formula	symmetry	system	method	remark	result
copper gallium selenide CuGaSe2	P3m1	-	LDA	-	DOS near E_F (about ±0.2 eV) 0.182 states/eV per atom; mean Fermi speed 2.761 10⁵ m/s
Ge2HfO8Pb	C2/m	-	PBEsol	-	orientationally averaged effective hole mass (harmonic average) 1.653 m₀; isotropic shear modulus μ (Hill approximation) 93.94 GPa; E_VRH 243.9 GPa; VRH Poisson's ratio 0.298; longitudinal sound speed in the polycrystalline material 6.372 km s⁻¹
yttrium niobium oxide YNbO4	P2/c	+2.4% uniaxial strain along [100]	PBEsol	-	ΔE vs. the undeformed cell 5.051 meV/atom; uniaxial stress σ (positive in tension) 5.649 GPa
Ga2S3Se2	C2/m	-	MACE-MPA-0+D3(BJ) (machine-learned potential)	-	average volume per atom 22.7 A^3/atom
magnesium lanthanum mercury phosphide Mg2LaHgP3	P63/mmc	+1.2% uniaxial strain along [11-20]	PBEsol	doubtful: differences from other cells or methods may come from unequal k-meshes, smearings or other settings; without LO-TO splitting	highest Γ-point phonon frequency 391 1/cm
FePtMnNi5 intermetallic	P4/mmm	-	r2SCAN	without LO-TO splitting	highest Γ-point phonon frequency 283 1/cm
cesium gold mercury telluride CsAuHgTe2	Cmme	-	LDA	-	formation energy from the elements -0.43 eV/atom
Ca2AgGa intermetallic	Fm-3m	-	SevenNet-0 (machine-learned potential)	-	formation energy from the elements -0.40 eV/atom